{"formula": "tetragonal In₂Ga₂BAs₅", "sg": "I4̄m2", "case": "uniaxially strained by +4.5% along [110], zero transverse strain", "xc": "r2SCAN", "elastic strain energy [meV per atom]": 14.92, "uniaxial stress (+ tensile, − compressive) [GPa]": 4.539}
{"formula": "rhombohedral K₂RbBiF₆", "sg": "R3", "case": "biaxial ε_∥ = +2%, (112̄0) plane", "xc": "r2SCAN", "elastic strain energy [meV per atom]": 1.496, "mean in-plane stress (negative in compression) [GPa]": 0.570}
{"formula": "triclinic In₅GaAs₃PSb₂", "sg": "P1", "case": "biaxial ε_∥ = +2.4%, (010) plane", "xc": "r2SCAN+D3(BJ)-ATM", "elastic strain energy [meV per atom]": 7.513, "mean in-plane stress (negative in compression) [GPa]": 1.709}
{"formula": "monoclinic PbNb₂O₆", "sg": "C2/m", "case": "biaxial ε_∥ = +1.5%, (001) plane", "xc": "r2SCAN", "elastic strain energy [meV per atom]": 3.976, "mean in-plane stress (negative in compression) [GPa]": 2.844}
{"formula": "L12 Pd₃Sn", "sg": "Pm3̄m", "case": "biaxial ε_∥ = +2%, (110) plane", "xc": "PBEsol", "elastic strain energy [meV per atom]": 10.33, "mean in-plane stress (negative in compression) [GPa]": 5.392}
{"formula": "rhombohedral ordered Ge₀.₂₅Si₀.₇₅", "sg": "R3̄", "case": "biaxial ε_∥ = +0.5%, (0001) plane", "xc": "PET-OMAD-S (machine-learned potential)", "elastic strain energy [meV per atom]": 0.466, "mean in-plane stress (negative in compression) [GPa]": 0.797}
{"formula": "cubic C", "sg": "Fd3̄m", "case": "biaxial ε_∥ = -1.2%, (110) plane", "xc": "MS0", "elastic strain energy [meV per atom]": 7.138, "mean in-plane stress (negative in compression) [GPa]": -16.55}
{"formula": "scheelite-type YVO4", "sg": "I41/a", "case": "+1% uniaxial strain along [001]", "xc": "LDA", "elastic strain energy [meV per atom]": 0.627, "uniaxial stress (+ tensile, − compressive) [GPa]": 1.767}
{"formula": "orthorhombic Ga₄PAsSb₂", "sg": "Pmm2", "case": "uniaxially strained by +1.5% along [010], zero transverse strain", "xc": "vdW-DF3-opt2", "elastic strain energy [meV per atom]": 1.419, "uniaxial stress (+ tensile, − compressive) [GPa]": 1.434}
{"formula": "monoclinic CdHgSeTe", "sg": "Pm", "case": "+1.6% uniaxial strain parallel to [001]", "xc": "r2SCAN", "elastic strain energy [meV per atom]": 0.998, "uniaxial stress (+ tensile, − compressive) [GPa]": 0.620}
{"formula": "hexagonal ordered Si₀.₅Ge₀.₅", "sg": "P6₃mc", "case": "biaxial ε_∥ = +0.5%, (101̄0) plane", "xc": "LDA", "elastic strain energy [meV per atom]": 0.644, "mean in-plane stress (negative in compression) [GPa]": 0.991}
{"formula": "InAlWO6", "sg": "P-31c", "case": "+3% biaxial strain in the (0001) plane, other dimensions held", "xc": "MACE-MPA-0 (machine-learned potential)", "elastic strain energy [meV per atom]": 26.10, "mean in-plane stress (negative in compression) [GPa]": 11.34}
{"formula": "monoclinic In₂Ga₂AsP₂Sb", "sg": "P2", "case": "biaxial ε_∥ = -1%, (100) plane", "xc": "MACE-MPA-0 (machine-learned potential)", "elastic strain energy [meV per atom]": 1.212, "mean in-plane stress (negative in compression) [GPa]": -0.730}
{"formula": "monoclinic MgHg₃SSe₂Te", "sg": "Cm", "case": "biaxial ε_∥ = -2.4%, (100) plane", "xc": "r2SCAN", "elastic strain energy [meV per atom]": 8.352, "mean in-plane stress (negative in compression) [GPa]": -1.912}
{"formula": "monoclinic ordered Sn₀.₁₂₅Ge₀.₁₂₅Si₀.₇₅", "sg": "Pm", "case": "shear strain of +1.5% between the [100] and [001] directions", "xc": "GFN1-xTB (tight binding)", "elastic strain energy [meV per atom]": 0.468, "tangential stress [GPa]": 0.435}
{"formula": "rhombohedral ordered Mg₀.₂Cd₀.₈Te", "sg": "R3m", "case": "+0.75% uniaxial strain parallel to [11̄00]", "xc": "PBEsol", "elastic strain energy [meV per atom]": 0.231, "uniaxial stress (+ tensile, − compressive) [GPa]": 0.292}